Computed values

| compound | space group | functional | mass density [g/cm3] | energy above the convex hull of competing phases [meV/atom] | atomisation energy per atom [eV per atom] | N(E$_{F}$) [per eV per atom] |
|---|---|---|---|---|---|---|
| FeCo7 | Fm-3m | r2SCAN meta-GGA | 8.87 | 43 | 4.73 | 0.60 |